{"formula": "CsBe4(BO3)3", "sg": "Pnma, #62", "case": "interstitial H", "xc": "the study of a defect in DD-RSH-CAM (with r²SCAN's lattice and size correction)", "defect's donor level by DD-RSH-CAM, below the conduction-band bottom [eV]": 3.94, "defect's acceptor level by DD-RSH-CAM, above the valence-band top [eV]": 5.78, "defect's deepest level by DD-RSH-CAM, from the nearer band edge [eV]": 3.94, "formation energy of interstitial H⁺ at the valence-band top, from H2 gas, by DD-RSH-CAM [eV]": -3.85}
{"formula": "Ga2SnO4", "sg": "Ama2, #40", "case": "interstitial Ni", "xc": "the study of a defect in DD-RSH-CAM (with r²SCAN's lattice and size correction)", "defect's donor level by DD-RSH-CAM, below the conduction-band bottom [eV]": 1.37, "defect's acceptor level by DD-RSH-CAM, above the valence-band top [eV]": 3.84, "defect's deepest level by DD-RSH-CAM, from the nearer band edge [eV]": 1.67}
{"formula": "K2NiF4-type Ca2GeO4", "case": "Ga substitutional on Ge", "xc": "the study of a defect in DD-RSH-CAM (with r²SCAN's lattice and size correction)", "defect's donor level by DD-RSH-CAM, below the conduction-band bottom [eV]": 5.01, "defect's acceptor level by DD-RSH-CAM, above the valence-band top [eV]": 1.83, "defect's deepest level by DD-RSH-CAM, from the nearer band edge [eV]": 1.83}
{"formula": "HgZn3Te4", "sg": "Pmn21, #31", "case": "interstitial N", "xc": "the study of a defect in DD-RSH-CAM (with r²SCAN+rVV10's lattice and size correction)", "defect's donor level by DD-RSH-CAM, below the conduction-band bottom [eV]": 1.79, "defect's acceptor level by DD-RSH-CAM, above the valence-band top [eV]": 1.11, "defect's deepest level by DD-RSH-CAM, from the nearer band edge [eV]": 0.97}
{"formula": "4H-SiC", "case": "Zn substitutional on Si", "xc": "the study of a defect in DD-RSH-CAM (with r²SCAN's lattice and size correction)", "defect's donor level by DD-RSH-CAM, below the conduction-band bottom [eV]": 3.12, "defect's acceptor level by DD-RSH-CAM, above the valence-band top [eV]": 0.97, "defect's deepest level by DD-RSH-CAM, from the nearer band edge [eV]": 1.47}
{"formula": "bismuthinite (Bi2S3)", "sg": "Pnma", "case": "interstitial O", "xc": "the study of a defect in DD-RSH-CAM (with r²SCAN+rVV10's lattice and size correction)", "defect's donor level by DD-RSH-CAM, below the conduction-band bottom [eV]": 0.97, "defect's acceptor level by DD-RSH-CAM, above the valence-band top [eV]": 1.24, "defect's deepest level by DD-RSH-CAM, from the nearer band edge [eV]": 0.97}
{"formula": "Mg2CdSeS2", "sg": "Cmc21, #36", "case": "Ag substitutional on Mg", "xc": "the study of a defect in DD-RSH-CAM (with r²SCAN+rVV10's lattice and size correction)", "defect's donor level by DD-RSH-CAM, below the conduction-band bottom [eV]": 3.45, "defect's acceptor level by DD-RSH-CAM, above the valence-band top [eV]": 1.42, "defect's deepest level by DD-RSH-CAM, from the nearer band edge [eV]": 1.42}
{"formula": "Mg2C", "sg": "Fm-3m", "case": "interstitial Na", "xc": "a hydrogen-like model (on r²SCAN's band mass)", "remark": "a hydrogen-like estimate", "defect's donor level by DD-RSH-CAM, below the conduction-band bottom [eV]": 0.02, "defect's deepest level by DD-RSH-CAM, from the nearer band edge [eV]": 0.02}
{"formula": "ZnAl4S7", "sg": "Pmn21, #31", "case": "Zn antisite on the Al site", "xc": "the study of a defect in DD-RSH-CAM (on r²SCAN+rVV10's structures)", "defect's donor level by DD-RSH-CAM, below the conduction-band bottom [eV]": 4.67, "defect's acceptor level by DD-RSH-CAM, above the valence-band top [eV]": 1.52, "defect's deepest level by DD-RSH-CAM, from the nearer band edge [eV]": 1.52}
{"formula": "InSeS", "sg": "P21/c, #14", "case": "interstitial Ni", "xc": "the study of a defect in DD-RSH-CAM (with r²SCAN+rVV10's lattice and size correction)", "defect's donor level by DD-RSH-CAM, below the conduction-band bottom [eV]": 2.19, "defect's deepest level by DD-RSH-CAM, from the nearer band edge [eV]": 0.29}
{"formula": "Sr12Al14O33", "sg": "I-4", "case": "interstitial Be", "xc": "the study of a defect in DD-RSH-CAM (in r²SCAN's lattice)", "defect's donor level by DD-RSH-CAM, below the conduction-band bottom [eV]": 0.69, "defect's deepest level by DD-RSH-CAM, from the nearer band edge [eV]": 0.98}
{"formula": "SnGe2O6", "sg": "C2/c, #15", "case": "O self-interstitial", "xc": "the study of a defect in DD-RSH-CAM (with r²SCAN's lattice and size correction)", "defect's donor level by DD-RSH-CAM, below the conduction-band bottom [eV]": 3.34, "defect's acceptor level by DD-RSH-CAM, above the valence-band top [eV]": 4.79, "defect's deepest level by DD-RSH-CAM, from the nearer band edge [eV]": 3.32}
{"formula": "SnO", "sg": "Pmn21, #31", "case": "interstitial Zn", "xc": "the study of a defect in DD-RSH-CAM (with r²SCAN+rVV10's lattice and size correction)", "defect's donor level by DD-RSH-CAM, below the conduction-band bottom [eV]": 1.12, "defect's deepest level by DD-RSH-CAM, from the nearer band edge [eV]": 1.12}
{"formula": "InSiTe3", "sg": "P-31m", "case": "In on Te's site", "xc": "the study of a defect in DD-RSH-CAM (in r²SCAN+rVV10's lattice)", "defect's donor level by DD-RSH-CAM, below the conduction-band bottom [eV]": 0.03, "defect's acceptor level by DD-RSH-CAM, above the valence-band top [eV]": 1.03, "defect's deepest level by DD-RSH-CAM, from the nearer band edge [eV]": 0.38}
{"formula": "Y3InO6", "sg": "R-3, #148", "case": "O self-interstitial", "xc": "the study of a defect in DD-RSH-CAM (with r²SCAN's lattice and size correction)", "defect's donor level by DD-RSH-CAM, below the conduction-band bottom [eV]": 4.75, "defect's acceptor level by DD-RSH-CAM, above the valence-band top [eV]": 3.61, "defect's deepest level by DD-RSH-CAM, from the nearer band edge [eV]": 2.96}
{"formula": "zinc-blende MgSe", "sg": "F-43m", "case": "Cl on Se's site", "xc": "a hydrogen-like model (on r²SCAN+rVV10's band mass)", "remark": "a hydrogen-like estimate", "defect's donor level by DD-RSH-CAM, below the conduction-band bottom [eV]": 0.07, "defect's deepest level by DD-RSH-CAM, from the nearer band edge [eV]": 0.07}
{"formula": "As16S17", "sg": "P1, #1", "case": "interstitial F", "xc": "the study of a defect in DD-RSH-CAM (on r²SCAN+rVV10's structures)", "defect's donor level by DD-RSH-CAM, below the conduction-band bottom [eV]": 1.95, "defect's acceptor level by DD-RSH-CAM, above the valence-band top [eV]": 1.54, "defect's deepest level by DD-RSH-CAM, from the nearer band edge [eV]": 1.48}
{"formula": "ferroelectric LiTaO3", "sg": "R3c, #161", "case": "Zr substitutional on Ta", "xc": "the study of a defect in DD-RSH-CAM (with r²SCAN's lattice and size correction)", "defect's donor level by DD-RSH-CAM, below the conduction-band bottom [eV]": 4.79, "defect's acceptor level by DD-RSH-CAM, above the valence-band top [eV]": 1.89, "defect's deepest level by DD-RSH-CAM, from the nearer band edge [eV]": 1.89}
{"formula": "RbErZnSe3", "sg": "Cmcm", "case": "Mg on Er's site", "xc": "the study of a defect in DD-RSH-CAM (with r²SCAN+rVV10's lattice and size correction)", "remark": "4f levels left out", "defect's donor level by DD-RSH-CAM, below the conduction-band bottom [eV]": 2.78, "defect's acceptor level by DD-RSH-CAM, above the valence-band top [eV]": 0.88, "defect's deepest level by DD-RSH-CAM, from the nearer band edge [eV]": 0.88}
{"formula": "GaAs", "case": "Ga self-interstitial", "xc": "a hydrogen-like model (on r²SCAN's band mass)", "remark": "a hydrogen-like estimate", "defect's donor level by DD-RSH-CAM, below the conduction-band bottom [eV]": 0.01}
{"formula": "Bi2ZnO5", "sg": "Pbca", "case": "interstitial Ag", "xc": "the study of a defect in DD-RSH-CAM (with r²SCAN's lattice and size correction)", "defect's donor level by DD-RSH-CAM, below the conduction-band bottom [eV]": 0.12, "defect's acceptor level by DD-RSH-CAM, above the valence-band top [eV]": 2.07}
{"formula": "bixbyite In2O3", "sg": "Ia-3, #206", "case": "interstitial Mg", "xc": "a hydrogen-like model (on r²SCAN's band mass)", "remark": "a hydrogen-like estimate", "defect's donor level by DD-RSH-CAM, below the conduction-band bottom [eV]": 0.03, "defect's deepest level by DD-RSH-CAM, from the nearer band edge [eV]": 0.10}
{"formula": "YAG (Y3Al5O12)", "sg": "Ia-3d, #230", "case": "Ca substitutional on Y", "xc": "the study of a defect in DD-RSH-CAM (with r²SCAN's lattice and size correction)", "defect's donor level by DD-RSH-CAM, below the conduction-band bottom [eV]": 6.28, "defect's acceptor level by DD-RSH-CAM, above the valence-band top [eV]": 2.11, "defect's deepest level by DD-RSH-CAM, from the nearer band edge [eV]": 2.11}
{"formula": "clausthalite (PbSe)", "case": "interstitial H", "xc": "a hydrogen-like model (on r²SCAN+rVV10's band mass)", "remark": "a hydrogen-like estimate", "defect's donor level by DD-RSH-CAM, below the conduction-band bottom [eV]": 0.00, "defect's deepest level by DD-RSH-CAM, from the nearer band edge [eV]": 0.00}